crystal  space group  system  theory  remark  energy of substitution [eV]
Ni$_{5}$Sn  R32  Zn substitutional on Ni (next to 9 Ni and 3 Sn), 1 of 20 replaced  DFT (LDA)  doubtful: it includes the strain energy of another functional's geometry  -0.21
BaGaP₂O₈  #12  Se(P), 1 out of 8  DFT-PBEsol  -  4.50
TiAl3-type Pd3In  I4/mmm  Au substituting for In, 1 in 8  r2SCAN+SOC  doubtful  1.65
GaSiTe$_{4}$  I$\bar{4}$  Br substitutional on Te, 1 of 20 replaced  optB88-vdW  doubtful: it includes the strain energy of another functional's geometry  -1.13
TaS$_{2}$H  R3m  Se substitutional on S (site 1 of 2), 1 of 14 replaced  r2SCAN+D3(BJ)  -  0.40
Au$_{7}$InSn$_{2}$Sb$_{2}$  Fmmm  Zn substitutional on Au (6-fold site), 1 of 14 replaced  DFT-PBEsol  doubtful  0.36
eulytine (Bi$_{4}$Si$_{3}$O$_{12}$)  -  Cd substitutional on Bi, 1 of 8 replaced  MACE-MPA-0 (machine-learned potential)  -  2.10
VIr3  Pm-3m  In substituting for Ir, 1 in 24  MACE-MPA-0 (machine-learned potential)  -  1.43